Simulation summary

Crystal	Space group	Method	Remark	Result
VO(SO4)	P4/nmm	HSE06 hybrid DFT	the magnetic order is undecided	net magnetic moment μ 0.14 μ_B/atom
BaSe3	P-42_1m	r2SCAN+rVV10	-	heat of formation -1.27 eV/atom